Compound; Case; Method; Remark; Transition level above valence band of Si (+1/0) [eV]; Transition level above valence band of Si (0/-1) [eV]
H interstitial near the Si(001) interface with SiO2; depth of 0.4 Å in amorphous SiO2 from interface 1, 1 O neighbor(s) in charge state +1, 1 Si neighbor(s) in charge state -1; r2SCAN; "one site in one model; a metastable level in HSE06; its rebonding leaves an atom further out short of a bond; the same calculation in HSE06 missed its lab check"; 0.51; 0.51